DFT results

WC run on K2Sc2TeSeS2 (Cm) finished: hole conductivity effective mass (directional harmonic mean) = 0.338 m_e
DFT (PBEsol) run on SrCuAs (P-6m2), (11-20) surface, 4.2 Å film finished: electron affinity χ = 2.7 eV
DFT (PBEsol) run on TiVS3(100) surface (P2_1/m, #11), 11.4 Å slab finished: computed energy band gap = 0.0 eV
DFT (PBEsol) run on LiNbO3-type ZnTiO3, Ta_{Zn}, 1 out of 8 finished: total spin moment per cell = 3.001 μ_B, largest atomic spin magnetic moment = 0.378 μ_B